In2Al3Sb5 (space group Cm), Hg substituting for In, 1 in 6 | r²SCAN (remark: doubtful) | ΔE_sub: 1.03 eV
IrCo2Pt (space group P4/nmm), Ag substituting for Pt, 1 in 8 | PET-OMat-S (machine-learned potential) | ΔE_sub: 1.11 eV